Calculated properties

## Zr at the Rh/α-Al₂O₃ coincidence phase boundary, (111) plane of Rh against the Al-terminated (0001) plane of α-Al₂O₃, one solute atom per 0.75 nm², with Al₂O₃ strained -2.2% and -2.2% to fit a 3:1 surface-cell match at 30° rotation
r²SCAN results
remark: not checked against measurements; an idealized interface, with no sites tried inside the Al2O3; the cell's two interfaces act on each other across the thin layer; a lower structure may exist; a lower, rearranged form isn't counted; the host has moments that may be an artifact
free-surface segregation energy of a solute from a substitutional site in bulk Rh to the Rh fracture surface (negative if bound): -0.40 eV